Compound, System, Theory, Remark, Result
cuprite cuprous oxide, "N_O–Cl_O center, charge 0, atom: Cl with 4 Cu at 2.14 to 2.80 Å, part of the defect", PBEsol ΔSCF on r2SCAN geometries, "such values missed their lab check, which had only other elements", Cl 2p core-level shift with respect to Cl_O in the +1 charge state -1.35 eV
2H-tungsten diselenide, "Re_W–Cl_Se center, 2H polytype, at the measured lattice, charge 0, atom: Cl with 2 W at 2.50 Å, 2 Se at 3.05 Å and 1 Re at 3.15 Å, part of the defect", r2SCAN ΔSCF, "such values missed their lab check, which had only other elements", Cl 2p core-level shift with respect to Cl_Se in the +1 charge state -2.03 eV; initial-state Cl 2p binding-energy shift with respect to the Cl_Se defect with charge +1 -2.03 eV; final-state component of the Cl 2p CLS (vs. Cl_Se with q = +1) 0.00 eV